Calculated properties

formula, system, theory, remark, result
a free-standing (111) film of 5 cation layers cut from polar orthorhombic (Pca21) Hf0.5Zr0.5O2, "polar axis c, Hf and Zr in alternate planes, bare", r2SCAN+rVV10, not checked against measurements, average Bader charge per cation in cation layer 1 from the P+ surface 2.64 e; average Bader charge per cation in cation layer 2 from the P+ surface 2.67 e; average Bader charge per cation in cation layer 3 from the P+ surface 2.67 e; average Bader charge per cation in cation layer 4 from the P+ surface 2.68 e; average Bader charge per cation in cation layer 5 from the P+ surface 2.64 e
"t-HfO2 (001) slab in vacuum (P42/nmc, 7 cation layers)", "indexed on a 3.6 × 3.6 × 5.2 Å cell, bare", r2SCAN+rVV10, not checked against measurements, mean QTAIM charge of the cations in cation plane 1 from the surface (top and bottom averaged) 2.58 e; mean QTAIM charge of the cations in cation plane 2 from the surface (top and bottom averaged) 2.65 e; mean QTAIM charge of the cations in cation plane 3 from the surface (top and bottom averaged) 2.66 e; mean QTAIM charge of the cations in cation plane 4 from the surface (top and bottom averaged) 2.66 e
"slab model of the monoclinic ZrO2 (-101) surface (P21/c, free-standing, 8 cation layers)", with 4 H2O taken up on each face per 35 Å² cell, r2SCAN+rVV10, not checked against measurements, mean QTAIM charge of the cations in cation plane 1 from the surface (top and bottom averaged) 2.67 e; mean QTAIM charge of the cations in cation plane 2 from the surface (top and bottom averaged) 2.67 e; mean QTAIM charge of the cations in cation plane 3 from the surface (top and bottom averaged) 2.67 e; mean QTAIM charge of the cations in cation plane 4 from the surface (top and bottom averaged) 2.67 e